When an isolated sheet of ordered In0.5Ga0.5S is calculated with GGA-PBEsol (remark: doubtful: the cell and its end members may not have kept one structure), the energy of mixing from InS and GaS as such sheets is 8.650 meV/atom.